Computed values

With r2SCAN, we obtain for Na2LiBi3S6 (space group C2/m, monoclinic) (remark: doubtful: the cell and its end members may not have kept one structure) an energy of mixing from NaBiS2 and LiBiS2 in the R-3m structure of 5.778 meV/atom.